At the r²SCAN+rVV10 level, Tl2Sr3Cl8 (C2/m) shows an electron effective mass of 0.63 m_e.

According to r²SCAN, Gd2OSe2 (Pnma) has a VB1–VB2 splitting in the spin channel of the VBM of 0.13 eV.

According to r²SCAN+U, Rb₂KNiF₆ (I4/mmm, no. 139) has a size of the K NMR quadrupolar coupling C_Q of 1.54 MHz, a highest pure quadrupole resonance frequency of potassium of 0.772 MHz, an EFG tensor eigenvalue V_zz for Ni of 15.9 ×10²¹ V/m², a (V_xx − V_yy)/V_zz at the Ni site of 0.00, a size of the Ni NMR quadrupolar coupling C_Q of 62.4 MHz and a highest pure quadrupole resonance frequency of nickel of 31.2 MHz.

According to r²SCAN+rVV10, the 151Eu Mössbauer spectrum of Eu4AsSe3 (I4/mmm) has a site-averaged isomer shift δ_IS (rel. to EuF₃) of -8.9 mm/s.

According to r²SCAN, VIr₅ (Cmmm, no. 65) has a C11 of 578 GPa, a C12 of 246 GPa, a C13 of 250 GPa, a C22 of 588 GPa, a C23 of 228 GPa and a C33 of 582 GPa.

At the r²SCAN level, Sr₂PdRhO₆ (C2/m, no. 12) shows a DOS at E_F of 0.19 per eV per atom.

According to r²SCAN, NbMo (Pm3̄m, no. 221) has a plasma frequency of 8.41 eV, a root mean square (RMS) electron velocity on the Fermi surface of 9.02 ×10⁵ m/s and a bulk resistivity × electron mean free path of 6.48 ×10⁻¹⁶ Ω m².

At the r²SCAN level, TiNb₁₄In (P4/mmm, no. 123) shows a DOS at E_F of 1.12 per eV per atom.